DFT results

RPBE//rev-vdW-DF2 gives the reaction Ni(tmeda)Cl2* → Ni(tmeda)Cl* + Cl* on Al/Ni-terminated NiAl(110) precovered with 7.3 CH3 per nm² (1.64 nm² cell, tmeda: tetramethylethylenediamine) (remark: any barrier to entering the layer is left out; only an estimate, as no saddle converged; may be bound too weakly, as this method favours another spin) an energy of the transition state relative to the gas-phase reactant of 1.16 eV.